First-principles data

formula, space group, case, functional, remark, result
monoclinic HfO2, -, "Zr_Hf–H_i pair, net spin 1 μB at charge 0 and 0 μB at charge -1, in a metastable form at charge 0", r²SCAN, one charge is never the lowest (negative U); this method missed its lab check, transition level above valence band (0/-1) 1.91 eV; transition level below conduction band (0/-1) 2.68 eV
amorphous InGaZnO_x (In/Ga/Zn molar ratio 1/3/2), -, nearest metal to an H on metal at interstitial H (charge -1), r2SCAN ΔSCF, not checked against measurements; a learned potential made the glass; some sites include a lasting rearrangement of the glass; most sites probably have a lower form, scatter (1σ) of the core-level Ga 2p binding-energy shift (over 6 sites where that is Ga) 0.29 eV; scatter (1σ) of the core-level In 3d binding-energy shift (over 4 sites where that is In) 0.36 eV
gaseous GaHI, -, name: hydridoiodogallium, ωB97M-V//ωB97X-D3(BJ), -, change in the cation's energy on relaxing from the neutral's geometry -1.05 eV; change in the anion's energy on relaxing from the neutral's geometry -0.64 eV
zinc-blende Ge0.5Si0.5, "F-43m, no. 216", Sr_Si, DD-RSH-CAM, -, highest stable charge 1 e